First-principles data

fluorinated monoclinic HfO2(-111), with 18.3 F per nm², one impact of a neutral 25 eV Br atom, incident along the normal, on a line that passes 1.14 Å from F 1.0 Å above the top and 1.30 Å from Hf 0.5 Å below the top, slab at 0 K by r2SCAN molecular dynamics (remark: one trajectory, not a mean) → greatest recoil energy of any of the slab's F atoms 3.62 eV